Simulation summary

Compound, System, Method, Remark, Solution energy (taking up bixbyite In2O3 and giving off rutile TiO2) [eV per In], E_vac offset change vs. undoped film (dopant-side face − far face) [eV]
6-cation-layer unsupported (101) slab of anatase TiO2 (space group I41/amd), "2×1 cell, bare, doped with 2 In for Ti and 1 O vacancy per 39 Å² cell, dopants in the second cation layer", r2SCAN on r2SCAN+rVV10 geometries, not checked against measurements, 1.372, -0.49